First-principles data

At the PBEsol ΔSCF on r²SCAN+rVV10 geometries level, a surface Mo atom (bonded to 2 O and 10 Mo, and to O of the adsorbate; 1.1 Å below the adsorbate-free surface's top heavy atom) beside intact adsorbed tBuCOOH on O(2×1)/Mo(110) with threefold-hollow adsorption at θ_O = 0.5 (coverage 0.89 per nm²) (remark: its lab check passed, but had no case like this) shows a Mo 3d5/2 binding energy (referenced to the Fermi level, calibrated to one measured line) of 228.34 eV and a molybdenum 3d5/2 core-electron binding energy shift (ΔCEBE) from the same level in the substrate of 0.45 eV.